[PET-OMAD-S (machine-learned potential)] Cd5Ge2La8Mg (No. 139): formation energy = -0.48 eV/atom
[MACE-MPA-0 (machine-learned potential)] Co4Ge6Hf (No. 121): formation energy = -0.29 eV/atom
[DFT-r2SCAN] Ta4N5 (I4/m): formation energy = -1.27 eV/atom
[PET-OMat-S (machine-learned potential)] orthorhombic NiSiTi (No. 62): formation energy = -0.82 eV/atom
[SCAN] wurtzite-stannite Ag2HgS4Sn (remark: doubtful: it includes the strain energy of another functional's geometry): formation energy = -0.28 eV/atom
[revTPSS] CSi2Ti6 (No. 189) (remark: doubtful: it includes the strain energy of another functional's geometry): formation energy = -0.77 eV/atom
[DFT-r2SCAN] Al3In3Rh2 (No. 26): formation energy = -0.45 eV/atom
[DFT-PBEsol] CdS4SeZn4 (No. 119): formation energy = -0.75 eV/atom
[DFT-HSE06] AsCl6Li2Rb (No. 148): formation energy = -1.45 eV/atom
[DFT (LDA)] Ba3AsPO2Se6 (P3m1) (remark: doubtful: it includes the strain energy of another functional's geometry): formation energy = -1.41 eV/atom
[DFT-r2SCAN] O8P2Zn3 (No. 2): formation energy = -2.16 eV/atom [expt.: O8P2Zn3 (phase not stated): formation enthalpy -2899.5 kJ/mol (298 K)]
[DFT-HSE06] In3Mg4 (No. 176): formation energy = -0.08 eV/atom